Crystal  Space group  Case  Functional  Result
Rb2Zn2O3  Pbam  gap: HSE06, wavelength: 589, thickness: 500  r²SCAN with independent particles and HSE06's gap  difference in optical absorption threshold between polarizations 1.12 eV; abs. coeff. (589 nm) 0.00 per μm; maximum theoretical power conversion efficiency (PCE) of a solar absorber layer 500 nm thick 7.9 %; ion-clamped dielectric constant within the independent-particle approximation (IPA) 3.16
hexagonal Y7Pt3  P6_3mc, hexagonal  -  r²SCAN  E_f -0.89 eV/atom
tetragonal Cu5AuTa2Se8  P-42m, tetragonal  -  r²SCAN+rVV10  E_f -0.53 eV/atom
BSeBr  Cc  -  evGW0  theoretical band gap 3.78 eV
Zr2NbCN2  I4/mmm  -  r²SCAN  net magnetic moment μ 0.00 μB/atom
LiIrS2  P-3m1  -  HSE06  theoretical min. direct gap 2.36 eV
Pb5I2F8  R3m  -  HSE06  theoretical band gap 3.72 eV
CsGeAs3O6  R3  -  r²SCAN  volumetric mass density 3.47 g cm⁻³; ΔE vs. competing phases 87 meV per atom; crystal binding energy relative to isolated atoms 4.14 eV/atom
tetragonal WSF4  I4mm, tetragonal  -  a switching path (energies and Berry phases in r²SCAN+D4)  intrinsic coercive field 34.7 MV/cm
rhombohedral BNH2  R3m, rhombohedral  -  at 0 K, r²SCAN  maximum clamped Pockels coefficient r^S 3.78 pm/V; max. n³r^S 22.2 pm/V; highest ratio of constant-strain n³r to relative permittivity along the field 6.36 pm/V
CsH2F3  C2  -  r²SCAN  static dielectric constant 5.0
orthorhombic Zn2AlSbSe2  Imm2, orthorhombic  -  HSE06  theoretical min. direct gap 1.72 eV; volumetric mass density 4.80 g cm⁻³; ΔE vs. competing phases 23 meV per atom